Simulation summary

Ca2Mg3Si (R-3m, No. 166), Ga_Si, 1 in 4 by DFT (PBE) -> electronic DOS in a window of about ±0.4 eV centered on the Fermi energy 0.627 states/eV per atom
Al3Ni (Cmmm, No. 65), Pd_Ni, 25% Pd by DFT (LDA) -> electronic DOS in a window of about ±0.4 eV centered on the Fermi energy 0.392 states/eV per atom
Si3C (P-1), B substituting for C, 1 in 8 by DFT (PBE) -> electronic DOS in a window of about ±0.4 eV centered on the Fermi energy 0.103 states/eV per atom
Ag2Ba2CS (P-6m2, No. 187) by DFT (PBE) -> electronic DOS in a window of about ±0.4 eV centered on the Fermi energy 0.201 states/eV per atom
ordered Zr0.25Ti0.75Si2 (Amm2, No. 38), V_Ti⁰ (site 2 of 2), 36-atom cell by DFT (r2SCAN) -> electronic DOS in a window of about ±0.4 eV centered on the Fermi energy 0.244 states/eV per atom
AsIn2N (P3m1, No. 156) by DFT (PBE) -> electronic DOS in a window of about ±0.4 eV centered on the Fermi energy 0.190 states/eV per atom
Al2In2N3P (Pmm2, No. 25), Ge_N (site 1 of 3), 16.7% Ge by r2SCAN+D3(BJ) -> electronic DOS in a window of about ±0.4 eV centered on the Fermi energy 0.255 states/eV per atom
SnGe7 (R3m), Ga substituting for Ge (site 6 of 7), 1 in 28 by DFT (r2SCAN) -> electronic DOS in a window of about ±0.4 eV centered on the Fermi energy 0.090 states/eV per atom
C54 Si2Ti (Fddd, No. 70) by LAK -> electronic DOS in a window of about ±0.4 eV centered on the Fermi energy 0.322 states/eV per atom
Mo3S8Ta (P-6m2, No. 187), N_S (site 1 of 4), 12.5% N by DFT (LDA) -> electronic DOS in a window of about ±0.4 eV centered on the Fermi energy 0.076 states/eV per atom
BaO3Ta (Pm-3m, No. 221) by DFT (PBE) -> electronic DOS in a window of about ±0.4 eV centered on the Fermi energy 0.227 states/eV per atom
MoNbS2Se2 (P3m1, No. 156), under -0.8% of biaxial strain in the (0001) plane by GFN1-xTB (tight binding) -> electronic DOS in a window of about ±0.4 eV centered on the Fermi energy 0.509 states/eV per atom
Hf2CSn MAX phase (P63/mmc), Pb substituting for Sn, 12.5% Pb by DFT (r2SCAN) (remark: doubtful) -> electronic DOS in a window of about ±0.4 eV centered on the Fermi energy 0.343 states/eV per atom
BaGe (Cmcm, No. 63), Ca_Ba, 1 in 16 by DFT (LDA) -> electronic DOS in a window of about ±0.4 eV centered on the Fermi energy 0.429 states/eV per atom
HfNb3O8 (Immm, No. 71), N_O (site 3 of 5), 1 in 16 by DFT (PBEsol) -> electronic DOS in a window of about ±0.4 eV centered on the Fermi energy 0.232 states/eV per atom
W3Mo2C2P3 (P3m1) by SCAN -> electronic DOS in a window of about ±0.4 eV centered on the Fermi energy 0.358 states/eV per atom
CdI2-type CoO2 by LDA+U -> electronic DOS in a window of about ±0.4 eV centered on the Fermi energy 0.116 states/eV per atom, spin polarization ratio near the Fermi energy -54.28 %, highest spin moment of any atom 1.060 μ_B
PtSe4Ti (P-3m1, No. 164), V_Se⁰ (site 1 of 4), 36-atom cell by GFN1-xTB (tight binding) -> electronic DOS in a window of about ±0.4 eV centered on the Fermi energy 0.755 states/eV per atom
zinc-blende CTa by BLYP -> electronic DOS in a window of about ±0.4 eV centered on the Fermi energy 0.391 states/eV per atom
ordered HfSe1.25Te0.75 (Cm, No. 8) by SCAN -> electronic DOS in a window of about ±0.4 eV centered on the Fermi energy 0.166 states/eV per atom
C2CrN2W3 (Fmm2, No. 42), Cr_W⁰ (next to 4 C and 2 N), under -2.4% of biaxial strain in the (001) plane (on the ordered crystal's own axes), 24-atom cell by DFT (r2SCAN) -> electronic DOS in a window of about ±0.4 eV centered on the Fermi energy 0.363 states/eV per atom
GeNiPd (Pmn21, No. 31) by DFT (PBEsol) -> electronic DOS in a window of about ±0.4 eV centered on the Fermi energy 0.389 states/eV per atom
VSnO4 (Cmmm), neutral V vacancy, 24-atom cell by DFT (LDA) (remark: doubtful) -> electronic DOS in a window of about ±0.4 eV centered on the Fermi energy 0.192 states/eV per atom
AgCd (R-3m) by PBE+D3(BJ) -> electronic DOS in a window of about ±0.4 eV centered on the Fermi energy 0.251 states/eV per atom